Compound; Symmetry; Functional; Result
tetragonal LaYV2O8; I-4m2; hybrid DFT (HSE06); "electronic permittivity 3.75; refractive index 1.94; birefringence 0.185; reflectance below the gap 0.102; electronic polarisability 19.5 Å³ per formula unit"
monoclinic SrCaCrNbO6; Pc; r²SCAN+U and HSE06; "electronic permittivity 4.67; ionic permittivity 18.4; refractive index 2.16; birefringence 0.008; reflectance below the gap 0.135; electronic polarisability 15.6 Å³ per formula unit"
cubic Gd3Bi5O12; I-43m; hybrid DFT (HSE06); "electronic permittivity 4.64; refractive index 2.15; birefringence 0.000; reflectance below the gap 0.134; electronic polarisability 44.4 Å³ per formula unit"
MgFeGa4O8; Cm; hybrid DFT (HSE06); "electronic permittivity 3.64; refractive index 1.91; birefringence 0.003; reflectance below the gap 0.098; electronic polarisability 16.3 Å³ per formula unit"
orthorhombic BaY2Te4; Pnma; hybrid DFT (HSE06); "electronic permittivity 7.18; refractive index 2.68; birefringence 0.064; reflectance below the gap 0.208; electronic polarisability 39.7 Å³ per formula unit"
trigonal Ag2FeInO4; P-3m1; hybrid DFT (HSE06); "electronic permittivity 5.34; refractive index 2.31; birefringence 0.125; reflectance below the gap 0.157; electronic polarisability 15.4 Å³ per formula unit"
orthorhombic K3MoO(SH)S3; Pmn21; r²SCAN and r²SCAN+rVV10; "electronic permittivity 3.51; ionic permittivity 2.65; refractive index 1.87; birefringence 0.125; reflectance below the gap 0.093; electronic polarisability 26.3 Å³ per formula unit"
tetragonal MgZrNi2Bi2; I-42d; DFT (r2SCAN); "electronic permittivity 24.7; ionic permittivity 5.56; refractive index 4.97; birefringence 0.016; reflectance below the gap 0.442; electronic polarisability 25.5 Å³ per formula unit"
cubic CuGa5O8; F-43m; hybrid DFT (HSE06); "electronic permittivity 4.06; refractive index 2.02; birefringence 0.000; reflectance below the gap 0.113; electronic polarisability 17.4 Å³ per formula unit"
NiU3O10; P-1; hybrid DFT (HSE06); "electronic permittivity 4.40; refractive index 2.10; birefringence 0.149; reflectance below the gap 0.125; electronic polarisability 25.6 Å³ per formula unit"
monoclinic Cu2ZrSe2S; C2/m; DFT (r2SCAN); "electronic permittivity 9.97; ionic permittivity 4.94; refractive index 3.16; birefringence 0.488; reflectance below the gap 0.269; electronic polarisability 22.0 Å³ per formula unit"
trigonal SrSiTeO6; P312; DFT (r2SCAN); "electronic permittivity 3.14; ionic permittivity 5.60; refractive index 1.77; birefringence 0.139; reflectance below the gap 0.077; electronic polarisability 11.5 Å³ per formula unit"